Computed values

With LAK on r2SCAN geometries, we obtain for an O atom (bonded to 1 In, 1 Ga and 1 Zn; 2.64 Å from the defect) at interstitial H (charge -1; as a hydroxyl; nearest metals Ga at 2.4 Å, Zn at 2.8 Å, In at 2.9 Å, Ga at 3.0 Å and Ga at 3.2 Å) in amorphous InGaZnO4 of low density (5.24 g/cm³) (remark: such values missed their lab check; a learned potential made the glass; it may ionize in a larger cell; metals trap two of the electrons, and in HSE06 such forms are almost never as stable as charge +1; includes a lasting rearrangement of the glass) a NQCC C_Q for ¹⁷O of 4.37 MHz.